Formula; Case; Method; Remark; Isotropic component of the ¹⁷⁷Hf hyperfine tensor [MHz]; Axial part (A∥ − A_iso)/2 of the ¹⁷⁷Hf hyperfine tensor [MHz]
monoclinic hafnium oxide; Hᵢ-Nb_Hf, charge +1, spin 1/2, about C1 symmetry, nucleus: Hf with 7 O at 2.04 to 2.24 Å, 3.38 Å from the atom with the most spin; r²SCAN on HSE06 geometries; "hardly checked against measurements for such a metal; the isotropic part lacks core polarization"; 18.7; -0.46